Simulation summary

We ran PET-MAD-S 1.6 (machine-learned potential) on Mg3BN3 in P4/mmm (+1.5% biaxial strain in the (100) plane, other dimensions held) (remark: without LO-TO splitting) and found that its highest optical phonon frequency at Γ is 1728 cm^-1.